According to LAK on r²SCAN geometries, an O atom (bonded to 2 In and 1 Ga; 1.83 Å from the defect) at interstitial H (charge +1; as a hydroxyl; nearest metals Zn at 2.4 Å, In at 2.7 Å, In at 2.7 Å, In at 2.7 Å and Ga at 3.4 Å) in a-InGaZnO (In:Ga:Zn = 3:1:2) (remark: such values missed their lab check; a learned potential made the glass) has a ¹⁷O quadrupole coupling constant (C_Q) of -3.97 MHz. At the DFT-r2SCAN level, an O atom (bonded to 3 In; to 4 In without the defect; 2.93 Å from the defect) at an O vacancy (charge 0; the missing O was bonded to 3 In; nearest metals In at 1.9 Å, In at 2.0 Å, In at 3.0 Å, Zn at 3.3 Å and In at 3.6 Å) in amorphous InGaZnO4 of low density (4.75 g/cm³) (remark: such values missed their lab check; a learned potential made the glass; the sign means little, as η is near 1) shows a ¹⁷O quadrupole coupling constant (C_Q) of 2.53 MHz and a quadrupolar asymmetry of 0.98. At the HSE06 on r²SCAN geometries level, an O atom (bonded to 1 In, 1 Ga and 1 Zn; 2.62 Å from the defect) at an O vacancy (charge +2; the missing O was bonded to 3 In; nearest metals In at 2.3 Å, In at 2.4 Å, In at 2.7 Å, Ga at 3.0 Å and Zn at 3.1 Å) in a-InGaZnO (In:Ga:Zn = 4:2:3) (remark: such values missed their lab check; a learned potential made the glass; includes a lasting rearrangement of the glass) shows a ¹⁷O quadrupole coupling constant (C_Q) of 5.95 MHz. According to LAK on r²SCAN geometries, an O atom (bonded to 3 In and 1 Ga; 2.78 Å from the defect) at an O vacancy (charge +2; the missing O was bonded to 2 In and 2 Zn; nearest metals Zn at 2.2 Å, Zn at 2.4 Å, In at 2.5 Å, In at 2.7 Å and Ga at 2.9 Å) in a-InGaZnO (In:Ga:Zn = 2:1:1) (remark: such values missed their lab check; a learned potential made the glass; includes a lasting rearrangement of the glass) has a ¹⁷O quadrupole coupling constant (C_Q) of 2.32 MHz. According to HSE06 on r²SCAN geometries, an O atom (bonded to 4 Ga; 3.80 Å from the defect) at interstitial H (charge -1; as a hydroxyl; nearest metals Ga at 2.5 Å, Ga at 2.6 Å, Ga at 2.6 Å, Ga at 2.7 Å and Ga at 3.0 Å) in a-Ga2O3 (remark: such values missed their lab check; a learned potential made the glass; metals trap two of the electrons, and in HSE06 such forms are almost never as stable as charge +1) has a ¹⁷O quadrupole coupling constant (C_Q) of -1.51 MHz. According to LAK on r²SCAN geometries, an O atom (bonded to 1 In, 1 Ga and 1 Zn; 3.39 Å from the defect) at an O vacancy holding one H (charge +1; as H on metal; the missing O was bonded to 3 In; nearest metals In at 2.1 Å, In at 2.1 Å, In at 2.6 Å, In at 3.3 Å and Zn at 3.5 Å) in a-InGaZnO (In:Ga:Zn = 2:1:2) (remark: such values missed their lab check; a learned potential made the glass) has a ¹⁷O quadrupole coupling constant (C_Q) of 3.38 MHz. At the DFT-r2SCAN level, an O atom (bonded to 2 In and 2 Zn; 3.89 Å from the defect) at an O vacancy (charge 0; the missing O was bonded to 1 Ga and 3 Zn; nearest metals Zn at 1.5 Å, Zn at 1.6 Å, Zn at 1.9 Å, Ga at 2.6 Å and Zn at 3.1 Å) in a-InGaZnO (In:Ga:Zn = 1:3:6) (remark: such values missed their lab check; a learned potential made the glass; includes a lasting rearrangement of the glass) shows a ¹⁷O quadrupole coupling constant (C_Q) of 2.85 MHz and a quadrupolar asymmetry of 0.69. At the LAK on r²SCAN geometries level, an O atom (bonded to 3 In and 1 Ga; 3.96 Å from the defect) at interstitial H (charge +1; as a hydroxyl; nearest metals Zn at 2.4 Å, In at 2.6 Å, Ga at 2.6 Å, In at 2.7 Å and In at 2.8 Å) in amorphous In-Ga-Zn oxide (In:Ga:Zn = 10:1:1) (remark: such values missed their lab check; a learned potential made the glass) shows a ¹⁷O quadrupole coupling constant (C_Q) of 2.64 MHz. At the LAK on r²SCAN geometries level, an O atom (bonded to 3 In; 3.08 Å from the defect) at an O vacancy holding one H (charge -1; as H on metal; the missing O was bonded to 4 In; nearest metals Ga at 1.7 Å, In at 1.7 Å, In at 1.8 Å, In at 3.2 Å and Zn at 3.6 Å) in a-InGaZnO (In:Ga:Zn = 4:1:1) (remark: such values missed their lab check; a learned potential made the glass; it may ionize in a larger cell; metals trap two of the electrons, and in HSE06 such forms are almost never as stable as charge +1) shows a ¹⁷O quadrupole coupling constant (C_Q) of 3.93 MHz. At the LAK on r²SCAN geometries level, an O atom (bonded to 2 Ga and 1 Zn; 2.76 Å from the defect) at an O vacancy (charge +2; the missing O was bonded to 2 Ga and 2 Zn; nearest metals Ga at 1.8 Å, Zn at 2.3 Å, Zn at 2.6 Å, Ga at 2.6 Å and Zn at 3.0 Å) in amorphous ternary oxide containing gallium and zinc in a mole ratio of 2 to 1 (remark: such values missed their lab check; a learned potential made the glass; includes a lasting rearrangement of the glass) shows a ¹⁷O quadrupole coupling constant (C_Q) of 6.05 MHz. At the DFT-r2SCAN level, an O atom (neighbours Ga at 1.91 Å (which has 5 O), Zn at 1.94 Å (4 O), Zn at 2.07 Å (4 O), Zn at 2.22 Å (4 O); 3.93 Å from the defect) at an O vacancy (charge 0; the missing O was bonded to 3 In and 1 Ga; nearest metals Ga at 1.7 Å, In at 2.2 Å, In at 2.5 Å, In at 2.6 Å and Zn at 3.1 Å) in amorphous In-Ga-Zn oxide (In:Ga:Zn = 1:3:2) (remark: such values missed their lab check; a learned potential made the glass) shows a ¹⁷O quadrupole coupling constant (C_Q) of 4.08 MHz and a quadrupolar asymmetry of 0.37. According to LAK on r²SCAN geometries, an O atom (bonded to 4 Zn; 3.46 Å from the defect) at an O vacancy (charge +2; the missing O was bonded to 4 Zn; nearest metals Zn at 2.0 Å, Zn at 2.1 Å, Zn at 2.2 Å, Zn at 2.8 Å and Zn at 3.3 Å) in a-InGaZnO (In:Ga:Zn = 1:1:4) (remark: such values missed their lab check; a learned potential made the glass) has a ¹⁷O quadrupole coupling constant (C_Q) of -2.67 MHz. At the HSE06 on r²SCAN geometries level, an O atom (bonded to 1 In, 1 Ga and 1 Zn; to 2 In, 1 Ga and 1 Zn without the defect; 2.85 Å from the defect) at an O vacancy holding one H (charge +1; as H on metal; the missing O was bonded to 1 In, 1 Ga and 1 Zn; nearest metals Ga at 1.7 Å, Zn at 1.9 Å, In at 2.9 Å, Zn at 3.5 Å and Ga at 3.5 Å) in a-InGaZnO (In:Ga:Zn = 1:2:1) (remark: such values missed their lab check; a learned potential made the glass; includes a lasting rearrangement of the glass) shows a ¹⁷O quadrupole coupling constant (C_Q) of 3.13 MHz. At the DFT-r2SCAN level, an O atom (bonded to 1 In and 3 Zn; 3.70 Å from the defect) at an O vacancy holding two H (charge +2; as one H on metal and a hydroxyl; the missing O was bonded to 3 In and 1 Zn; nearest metals Zn at 2.1 Å, In at 2.1 Å, In at 2.2 Å, In at 2.7 Å and Zn at 2.8 Å) in amorphous ternary oxide containing indium and zinc in a mole ratio of 1 to 3 (remark: such values missed their lab check; a learned potential made the glass) shows a ¹⁷O quadrupole coupling constant (C_Q) of 1.66 MHz and a quadrupolar asymmetry of 0.35. According to DFT-r2SCAN, an O atom (bonded to 2 In and 2 Ga; to 3 In and 1 Ga without the defect; 3.49 Å from the defect) at interstitial H (charge +1; as a hydroxyl; nearest metals Ga at 2.4 Å, In at 2.4 Å, Ga at 2.6 Å, Ga at 2.6 Å and In at 2.8 Å) in amorphous ternary oxide containing indium and gallium in a mole ratio of 2 to 1 (remark: such values missed their lab check; a learned potential made the glass; includes a lasting rearrangement of the glass) has a ¹⁷O quadrupole coupling constant (C_Q) of -1.79 MHz and a quadrupolar asymmetry of 0.24.